[r2SCAN] Ba2FInO3 (space group P4/nmm): shear modulus = 38 GPa, Young's modulus = 100 GPa
[r2SCAN+rVV10] LiFeP (space group P4/nmm): shear modulus = 45 GPa, Young's modulus = 105 GPa
[r2SCAN] spinel CdCo2O4: shear modulus = 60 GPa, Young's modulus = 164 GPa
[r2SCAN] HfLuN2 (space group R-3m): shear modulus = 179 GPa, Young's modulus = 429 GPa
[r2SCAN] TmMn6Si6 (space group P6/mmm): shear modulus = 124 GPa, Young's modulus = 295 GPa
[r2SCAN] theta-Ni2Si: shear modulus = 68 GPa, Young's modulus = 185 GPa; vs experiment: Ni2Si (Pnma): Young's modulus = 160.88 GPa
[r2SCAN] Ni7PtSi8 (space group P-1): shear modulus = 88 GPa, Young's modulus = 227 GPa
[r2SCAN+rVV10] Bi3Pt2Sn (space group R-3): shear modulus = 28 GPa, Young's modulus = 76 GPa
[r2SCAN] AuGe4Rb3 (space group Pmmn): shear modulus = 10 GPa, Young's modulus = 26 GPa
[r2SCAN] cobaltite (AsCoS): shear modulus = 120 GPa, Young's modulus = 281 GPa
[r2SCAN] cubic antiperovskite OPbSr3: shear modulus = 39 GPa, Young's modulus = 91 GPa
[r2SCAN] skutterudite Ir2Se3Sn3: shear modulus = 61 GPa, Young's modulus = 153 GPa
[r2SCAN] YCo (space group Pm-3m): shear modulus = 49 GPa, Young's modulus = 120 GPa
[r2SCAN+U] CoNa4O3 (space group Cc): shear modulus = 22 GPa, Young's modulus = 58 GPa
[r2SCAN] Mn4FeAl5 (space group P4/mmm): shear modulus = 73 GPa, Young's modulus = 178 GPa
[r2SCAN+U] pyrochlore Lu2Mn2O7: shear modulus = 126 GPa, Young's modulus = 317 GPa
[r2SCAN+rVV10] wurtzite-stannite CdCu2GeS4: shear modulus = 29 GPa, Young's modulus = 78 GPa
[r2SCAN] Ir3LiPu4 (space group I4/mcm): shear modulus = 25 GPa, Young's modulus = 69 GPa
[r2SCAN+rVV10] PrS3Sm (space group R-3): shear modulus = 21 GPa, Young's modulus = 58 GPa
[r2SCAN] NZr4 (space group P-3m1): shear modulus = 41 GPa, Young's modulus = 110 GPa
[r2SCAN+rVV10] HgPm4S2 (space group R-3m): shear modulus = 28 GPa, Young's modulus = 73 GPa
[r2SCAN] Al2Cu2SSe3 (space group C2): shear modulus = 33 GPa, Young's modulus = 87 GPa
[r2SCAN+rVV10] Cd2HgS3 (space group Cc): shear modulus = 15 GPa, Young's modulus = 42 GPa
[r2SCAN] IrN2 (space group P21/c): shear modulus = 226 GPa, Young's modulus = 562 GPa
[r2SCAN+U] CrO7P2 (space group P2_1/c): shear modulus = 46 GPa, Young's modulus = 116 GPa
[r2SCAN+rVV10] ClSb2Se (space group R-3m): shear modulus = 12 GPa, Young's modulus = 31 GPa
[r2SCAN] Lu11Sn10 (space group I4/mmm): shear modulus = 39 GPa, Young's modulus = 100 GPa
[r2SCAN] Sr6MgZr(BO3)6 (space group R-3): shear modulus = 45 GPa, Young's modulus = 114 GPa
[r2SCAN] Y4SeS5 (space group C2/m): shear modulus = 26 GPa, Young's modulus = 65 GPa
[r2SCAN] AgC4K3N4S4 (space group P2_1/c): shear modulus = 7 GPa, Young's modulus = 17 GPa
[r2SCAN+rVV10] In4S3Sb (space group I4/mmm): shear modulus = 27 GPa, Young's modulus = 71 GPa
[r2SCAN+rVV10] InS3Sc (space group Fddd): shear modulus = 34 GPa, Young's modulus = 84 GPa